Simulation summary

a monoclinic Ga2Se3(010) slab (t_film = 6.0 Å) was studied in DFT-LDA, where its electron affinity equals 4.3 eV.
Within GGA-PBEsol, a Pt2Mo-type VNi2(001) slab (No. 71) (t_film = 11.3 Å) is found to have a work function of 5.0 eV.
Within GGA-PBEsol, the (11-20) surface of GeSi5C2 (R3m) (6.5 Å film) is found to have a surface energy σ of 0.9 J m⁻².
Ta3Nb3CN5 (No. 99) was studied in r²SCAN, where its average DOS within approximately ±0.4 eV of the Fermi level equals 0.379 states/eV per atom.
Within GGA-PBE, an ordered Mg0.5Zn0.5O(100) slab (No. 12) (t_film = 6.4 Å) is found to have an electron affinity of 3.1 eV.
Within r²SCAN, neutral B at an interstitial site in rutile-type IrO2 (iridium-rich, 24 atoms/cell) (remark: doubtful: it includes the strain energy of another functional's geometry) is found to have a ΔEf of 0.1 eV.
Within r²SCAN, an YTi2Ga4(101) slab (No. 139) (t_film = 12.5 Å) is found to have an average DOS within approximately ±0.2 eV of the Fermi level of 0.697 states/eV per atom.
SiO2 (No. 46) was studied in GGA-PBE, where its calculated max. energy gap near EF equals 6.340 eV and its calculated ε(lowest unoccupied) − ε(highest occupied) equals 6.340 eV. In the lab, SiO2 (phase not stated) shows a band gap of 9.0 eV (300 K).